Simulation summary

Crystal  Space group  Theory  Calculated band gap [eV]
tetragonal Mg3Rh4Zr  P4/mmm, No. 123  DFT-HSE06  0.0